We ran PBEsol on rescaled r2SCAN geometries on a freestanding (111) thin film (t = 0.47 nm) of scandium trialuminide (Al3Sc) [Pm-3m] (2 atomic layers, 300 K, current along [10-1]) (remark: not checked against measurements) and found that its conductivity relative to bulk at the same constant relaxation time is 0.636.
When a freestanding (100) thin film (t = 0.19 nm) of AlMo3 [Pm-3n] (1 atomic layer, both faces Al/Mo-terminated, 300 K, current along the less conductive in-plane <100> axis) is calculated with RPBE on rescaled r2SCAN geometries (remark: not checked against measurements; functionals differ widely on its moments), the conductivity relative to bulk at the same constant relaxation time is 1.13.
We ran PBEsol on rescaled r2SCAN geometries on a freestanding (111) thin film (t = 0.62 nm) of copper (Cu) [Fm-3m] (3 atomic layers, with 9 O atoms/nm² adsorbed in an ordered layer on the top face, 300 K, current along [1-21]) (remark: not checked against measurements; functionals differ widely on its moments) and found that its conductivity relative to bulk at the same constant relaxation time is 0.371.
When a freestanding (11-20) thin film (t = 0.32 nm) of dipalladium silicide (Pd2Si) [P-62m] (5 atomic layers, unlike faces with the top one Pd-terminated and cut 0.44 Å above the next Pd layer, 300 K, current along [1-100]) is calculated with r2SCAN (remark: not checked against measurements), the conductivity relative to bulk at the same constant relaxation time is 0.595.